Q: What does DFT (r2SCAN) give for Cr3Sn (Pm-3n)?
A: The density of states N(E) averaged over approximately E_F ± 0.2 eV is 0.934 states/eV per atom.

Q: What does rev-vdW-DF2 give for PtZrSe3Te (Pm, no. 6)?
A: The density of states N(E) averaged over approximately E_F ± 0.2 eV is 0.221 states/eV per atom.

Q: What does DFT (r2SCAN) give for V3PbC (Cmcm, no. 63) (under an applied pressure of 4 GPa)?
A: The density of states N(E) averaged over approximately E_F ± 0.2 eV is 0.604 states/eV per atom.

Task: estimate the DFT (PBEsol) result for SrS4 (C2/c, no. 15).
Answer: density of states N(E) averaged over approximately E_F ± 0.2 eV 0.500 states/eV per atom

Q: What does DFT (r2SCAN) give for Co2Pd2GaSb (P-6m2, no. 187)?
A: The density of states N(E) averaged over approximately E_F ± 0.2 eV is 0.732 states/eV per atom.

Task: estimate the rMS-RPBEl result for BaTiH4 (R-3m, no. 166).
Answer: density of states N(E) averaged over approximately E_F ± 0.2 eV 0.450 states/eV per atom

Task: estimate the DFT (PBEsol) result for La2Pd2Au3 (C2/m) (+1.5% biaxial strain in the (010) plane).
Answer: density of states N(E) averaged over approximately E_F ± 0.2 eV 0.445 states/eV per atom, ΔE vs. the undeformed cell 2.786 meV per atom and average in-plane stress (tensile positive) 1.409 GPa

Task: estimate the DFT (PBEsol) result for Y2ScIrGa3Sn2 (Amm2, no. 38).
Answer: density of states N(E) averaged over approximately E_F ± 0.2 eV 0.274 states/eV per atom